{"formula": "Sr4IrO6", "sg": "R-3c", "xc": "HSE", "largest sphere-integrated Ir moment magnitude [μ_B]": 0.52}
{"formula": "BaAg2Ga5", "sg": "Immm", "xc": "r²SCAN", "barium electric field gradient (Vzz) [×10²¹ V/m²]": -3.21, "barium electric field gradient (EFG) asymmetry parameter": 0.23, "abs(CQ) for Ba [MHz]": 18.3, "highest pure quadrupole resonance frequency of barium [MHz]": 9.24, "silver electric field gradient (Vzz) [×10²¹ V/m²]": 3.34, "silver electric field gradient (EFG) asymmetry parameter": 0.12}
{"formula": "LaCo2Sb2", "sg": "P4/nmm", "xc": "r²SCAN", "Fermi-level density of states [per eV per atom]": 0.61}
{"formula": "Hf3Pd12Cu", "sg": "P4/mmm", "xc": "r²SCAN", "average Bader charge of Hf [e]": 1.85, "average Bader charge of Pd [e]": -0.48, "average Bader charge of Cu [e]": 0.25}
{"formula": "Sr2MgGa", "sg": "Fm-3m", "xc": "r²SCAN", "L*": 85, "a* coordinate in CIELAB color space": -6, "color parameter b*": -1, "metric chroma C*ab": 6}
{"formula": "V7Al45", "sg": "C2/m", "xc": "r²SCAN", "first-neighbor distance r(V–Al) [angstrom]": 2.51, "NN Al–Al separation [angstrom]": 2.59}
{"formula": "La2IrGa", "sg": "P21/m", "xc": "r²SCAN", "La 5d contribution to N(EF) in states per eV per La atom": 0.71, "La 4f contribution to N(EF) in states per eV per La atom": 0.10, "Ir 5d contribution to N(EF) in states per eV per Ir atom": 0.31, "Ga 4s contribution to N(EF) in states per eV per Ga atom": 0.062, "Ga 4p contribution to N(EF) in states per eV per Ga atom": 0.79}
{"formula": "La4NiFe3O12", "sg": "P-1", "xc": "r²SCAN+U", "mean atoms-in-molecules (AIM) basin volume for La [Å^3]": 17.4, "mean atoms-in-molecules (AIM) basin volume for Ni [Å^3]": 8.0, "mean atoms-in-molecules (AIM) basin volume for Fe [Å^3]": 7.1, "mean atoms-in-molecules (AIM) basin volume for O [Å^3]": 11.8}